{"formula": "amorphous SiO2 with 4.1×10¹⁴ OH/cm²", "case": "tricarbonyl(trimethylenemethane)ruthenium adsorbed on a full inhibitor layer of (dimethylamino)dimethyl(3,3,3-trifluoropropyl)silane (bound by SiMe2(C2H4CF3)(NMe2) + H* → SiC5H10F3* + C2H7N; 2.1 per nm²), less one molecule per cell,, 1.45 nm² surface unit cell, gas-phase pressure of 10 Pa", "xc": "transition-state theory on ωB97M-V//r²SCAN+rVV10", "remark": "not checked against measurements; one patch of a glass that a learned potential made; the slab has a lower form; with estimated vibrations", "log10(equilibrium coverage) of the molecularly adsorbed species at 250 °C, as a fraction of sites and with reactions neglected": -7.3}
{"formula": "m-HfO2(-111) with surface hydroxyls present as bridging OH (2.3 nm⁻²) and terminal OH (2.3 nm⁻²)", "case": "reaction O-H* + MoCl5 → O-MoCl4* + HCl (with that O pulled off the surface), 1.31 nm² surface unit cell, gas-phase pressure of 10 Pa", "xc": "transition-state theory on rev-vdW-DF2//r²SCAN+rVV10", "remark": "this method missed its lab check on sticking probabilities; a lower path may exist; includes a rearrangement of the surface; other bonds change too; with estimated vibrations", "Arrhenius parameter E_a for the rate constant from the adsorbed state at 250 °C [eV]": 1.25, "log10 of the surface reaction rate constant relative to the adsorbed state, k in s⁻¹, T = 250 °C": 0.9}